Calculated properties

At the r2SCAN+rVV10 level, the (100) surface of D022 Pd₃Ta (3.9 Å film) shows a work function Φ of 5.0 eV.
According to MS2, zinc-blende Si₀.₅Ge₀.₅ has a V/N of 21 Å^3/atom.
At the LDA level, the (010) surface of VTa₂CN₂ (Amm2) (17.8 Å film) shows a density of states within about 0.2 eV of the Fermi energy of 0.489 states/eV per atom.
At the LAK level, a neutral P self-interstitial (Pᵢ) in SnNaP (P6₃mc) (24-atom cell, from the pure elements) (remark: doubtful: it includes the strain energy of another functional's geometry) shows a defect formation enthalpy ΔH_f of 1.7 eV.